First-principles data

## interstitial H in amorphous In-Ga-Zn oxide (In:Ga:Zn = 3:1:1), 168-atom sample no. 3, Fermi level at the conduction band minimum, against ½H2
HSE06 (relaxed in HSE06) results
remark: a learned potential made the glass; the activation energy is too high, to judge by measurements; corrected for the glass's own relaxation
E_f + E_m (lowest formation energy, long-range migration barrier), q = +1: 0.05 eV

## hydrogen interstitial (H_i) in amorphous In-W oxide with In:W = 5:1, 165-atom model no. 3, E_F = E_CBM, chemical potential from ½H₂
hybrid DFT (HSE06) results
remark: a learned potential made the glass; the activation energy is too high, to judge by measurements on In-Ga-Zn oxides
E_f + E_m (lowest formation energy, long-range migration barrier), q = +1: 0.48 eV

## interstitial H in amorphous In-Ga oxide (In:Ga = 1:2), 180-atom sample no. 1, Fermi level at the conduction band minimum, against ½H2
hybrid DFT (HSE06) results
remark: a learned potential made the glass; the activation energy is too high, to judge by measurements
E_f + E_m (lowest formation energy, long-range migration barrier), q = +1: 0.52 eV

## interstitial H in amorphous In-Mg oxide (In:Mg = 5:1), 145-atom sample no. 2, Fermi level at the conduction band minimum, against ½H2
hybrid DFT (HSE06) results
remark: a learned potential made the glass; the activation energy is too high, to judge by measurements on In-Ga-Zn oxides
E_f + E_m (lowest formation energy, long-range migration barrier), q = +1: -0.04 eV